First-principles data

With WC, we obtain for cubic perovskite GeTiO3 an average volume per atom of 11.4 Å³ per atom.